Simulation summary

r²SCAN shifted to the HSE06 gap gives Cs2AuBrF8 (space group Immm) an onset of direct absorption at 1 per μm of 6.09 eV, a calculated onset above band gap of 1.85 eV, an onset of direct absorption at 10 per μm of 6.24 eV, a direct absorption at 589 nm of 0.00 per μm and an efficiency of an ideal solar cell 0.5 μm thick by direct absorption of 0.0 %. r²SCAN+rVV10 shifted to the HSE06 gap predicts that C6H14O6 (space group P21) has an onset of direct absorption at 1 per μm of 7.31 eV, a calculated onset above band gap of 0.19 eV, an onset of direct absorption at 10 per μm of 8.60 eV, a direct absorption at 589 nm of 0.00 per μm and an efficiency of an ideal solar cell 0.5 μm thick by direct absorption of 0.0 %. r²SCAN shifted to the HSE06 gap predicts that RbBe2InF8 (space group C2/m) has an onset of direct absorption at 1 per μm of 7.60 eV, a calculated onset above band gap of 0.14 eV, an onset of direct absorption at 10 per μm of 8.63 eV, a direct absorption at 589 nm of 0.00 per μm and an efficiency of an ideal solar cell 0.5 μm thick by direct absorption of 0.0 %. r²SCAN shifted to the HSE06 gap predicts that ZnTi2O2(PO4)2 (space group Fdd2) has an onset of direct absorption at 1 per μm of 4.73 eV, a calculated onset above band gap of 0.02 eV, an onset of direct absorption at 10 per μm of 4.91 eV, a direct absorption at 589 nm of 0.00 per μm and an efficiency of an ideal solar cell 0.5 μm thick by direct absorption of 0.0 %.